Calculated properties

compound  symmetry  theory  Debye temperature ΘD from the average sound velocity [K]
Cu1 Li1 Mg1 Sn1  F-43m  DFT (PBEsol)  320.2
I6 Pb1 Tl1 Y1  P312  DFT (PBEsol)  86.07
Li1 O8 Ta3  Cm  DFT (PBEsol)  387.5
Cu2 Ta1  I4/mmm  EAM (force field)  258.5
Au5 Ta1  Cmmm  DFT (PBEsol)  180.0
As1 In3 P2  Pmn21  PET-OMAD-S (machine-learned potential)  268.4
B1 Bi1 O4 Sr1  C2/m  DFT (PBEsol)  276.7
KYPo2  P63/mmc  DFT (PBEsol)  157.6
H1 K1 Se1  R3m  optPBE-vdW  171.8
ordered Ta0.5Nb1.5Ni  Amm2  MACE-MPA-0 (machine-learned potential)  251.7
Cl6 Pd1 Ra1  R-3m  DFT (PBEsol)  173.4
ordered Ga0.25In0.75As0.5P0.25Sb0.25  Cm  PET-OMat-S (machine-learned potential)  245.5
MgZrPdZn  F-43m  DFT (PBEsol)  328.5
Si5GeSn4  I-4m2  PBEsol+D3(BJ)  336.1
ordered Mg1.5Zn0.5YSi2  Fmmm  PET-MAD-S 1.6 (machine-learned potential)  423.7
Ga2BNP2  Cm  MACE-MPA-0 (machine-learned potential)  428.3